First-principles data

CaY5Ag3 [Amm2] | DFT-r2SCAN | mean interatomic distance between yttrium and its 4 nearest neighbouring atoms: 3.196 angstrom